a-InGaZnO4 at a low density of 5.53 g/cm³, Zn atom (bonded to 4 O; 2.90 Å from the defect) at interstitial H (charge -1; as a hydroxyl; nearest metals In at 2.5 Å, Ga at 2.6 Å, In at 2.8 Å, In at 2.8 Å and Zn at 2.9 Å) by HSE06 on r²SCAN geometries (remark: such values missed their lab check; a learned potential made the glass; it may ionize in a larger cell; metals trap two of the electrons, and in HSE06 such forms are almost never as stable as charge +1) -> C_Q(⁶⁷Zn) 28.4 MHz
amorphous gallium-zinc oxide (1:2 Ga:Zn), Zn atom (bonded to 4 O; 3.34 Å from the defect) at an O vacancy (charge +2; the missing O was bonded to 4 Zn; nearest metals Zn at 2.1 Å, Zn at 2.4 Å, Zn at 2.5 Å, Zn at 2.9 Å and Ga at 3.0 Å) by LAK on r²SCAN geometries (remark: such values missed their lab check; a learned potential made the glass; includes a lasting rearrangement of the glass) -> C_Q(⁶⁷Zn) 18.1 MHz
non-crystalline In–Ga–Zn oxide with [In]:[Ga]:[Zn] = 1:1:4, Zn atom (bonded to 4 O; 1.74 Å from the defect) at an O vacancy (charge +2; the missing O was bonded to 1 In, 1 Ga and 2 Zn; nearest metals Zn at 1.7 Å, Zn at 2.1 Å, Ga at 2.3 Å, In at 2.7 Å and Zn at 3.1 Å) by HSE06 on r²SCAN geometries (remark: such values missed their lab check; a learned potential made the glass) -> C_Q(⁶⁷Zn) 17.9 MHz
non-crystalline In–Ga–Zn oxide with [In]:[Ga]:[Zn] = 1:2:1, Zn atom (bonded to 3 O and 1 H; to 4 O without the defect; 1.92 Å from the defect) at an O vacancy holding two H (charge 0; as two H on metals; the missing O was bonded to 1 In, 2 Ga and 1 Zn; nearest metals Zn at 1.9 Å, Ga at 2.0 Å, In at 2.2 Å, Ga at 3.0 Å and Ga at 3.2 Å) by HSE06 on r²SCAN geometries (remark: such values missed their lab check; a learned potential made the glass; includes a lasting rearrangement of the glass) -> C_Q(⁶⁷Zn) 30.0 MHz
amorphous indium-zinc oxide (1:2 In:Zn), Zn atom (bonded to 3 O; 2.83 Å from the defect) at an O vacancy holding one H (charge -1; as H on metal; the missing O was bonded to 1 In and 3 Zn; nearest metals In at 1.9 Å, Zn at 1.9 Å, Zn at 2.3 Å, Zn at 2.4 Å and Zn at 3.6 Å) by LAK on r²SCAN geometries (remark: such values missed their lab check; a learned potential made the glass; it may ionize in a larger cell; metals trap two of the electrons, and in HSE06 such forms are almost never as stable as charge +1) -> C_Q(⁶⁷Zn) 46.6 MHz
amorphous In-Ga-Zn oxide (In:Ga:Zn = 3:2:1), Zn atom (bonded to 5 O at 2.01 to 2.18 Å), defect-free, quenched sample 2 by HSE06 on r²SCAN geometries (remark: such values missed their lab check; a learned potential made the glass) -> C_Q(⁶⁷Zn) 17.5 MHz
non-crystalline In–Ga–Zn oxide with [In]:[Ga]:[Zn] = 3:1:2, Zn atom (neighbours O at 1.85, 1.89 and 1.96 Å; nearest metal Zn at 2.98 Å; 2.19 Å from the defect) at an O vacancy (charge +2; the missing O was bonded to 1 In and 2 Zn; nearest metals Zn at 2.2 Å, In at 2.6 Å, Zn at 2.9 Å, Zn at 3.2 Å and In at 3.2 Å) by LAK on r²SCAN geometries (remark: such values missed their lab check; a learned potential made the glass) -> C_Q(⁶⁷Zn) 55.3 MHz, EFG asymmetry parameter η 0.30
non-crystalline In–Ga–Zn oxide with [In]:[Ga]:[Zn] = 1:3:6, Zn atom (bonded to 4 O at 1.97 to 2.04 Å), quenched structure 3, no defects by HSE06 on r²SCAN geometries (remark: such values missed their lab check; a learned potential made the glass) -> C_Q(⁶⁷Zn) 18.4 MHz
amorphous indium-zinc oxide (1:3 In:Zn), Zn atom (bonded to 4 O at 1.94 to 2.02 Å), quenched structure 2, no defects by r²SCAN with semicore states (remark: such values missed their lab check; a learned potential made the glass) -> C_Q(⁶⁷Zn) 14.9 MHz
non-crystalline In–Ga–Zn oxide with [In]:[Ga]:[Zn] = 1:1:2, Zn atom (bonded to 5 O at 2.00 to 2.27 Å), quenched structure 4, no defects by r²SCAN with semicore states (remark: such values missed their lab check; a learned potential made the glass) -> C_Q(⁶⁷Zn) -13.3 MHz
amorphous indium-zinc oxide (1:1 In:Zn), Zn atom (bonded to 4 O; 3.79 Å from the defect) at an O vacancy (charge 0; the missing O was bonded to 2 In and 1 Zn; nearest metals In at 1.7 Å, Zn at 2.0 Å, In at 2.2 Å, In at 3.1 Å and Zn at 3.8 Å) by DFT (r2SCAN) (remark: such values missed their lab check; a learned potential made the glass) -> C_Q(⁶⁷Zn) 19.8 MHz, EFG asymmetry parameter η 0.40
non-crystalline In–Ga–Zn oxide with [In]:[Ga]:[Zn] = 4:2:3, Zn atom (bonded to 4 O; 3.62 Å from the defect) at an O vacancy (charge 0; the missing O was bonded to 3 In and 1 Zn; nearest metals In at 1.8 Å, Zn at 1.8 Å, In at 2.5 Å, In at 3.1 Å and Zn at 3.6 Å) by LAK on r²SCAN geometries (remark: such values missed their lab check; a learned potential made the glass) -> C_Q(⁶⁷Zn) -22.6 MHz